Simulation summary

* Nb2YB6 (P6/mmm): DFT (r2SCAN) absorption of a small sphere in water (400 to 700 nm) 16 μm²/μm³, absorption of a small sphere in water (700 to 1350 nm) 6.8 μm²/μm³
* ZnIrYLa (F-43m): DFT (r2SCAN) absorption of a small sphere in water (400 to 700 nm) 17 μm²/μm³, absorption of a small sphere in water (700 to 1350 nm) 7.7 μm²/μm³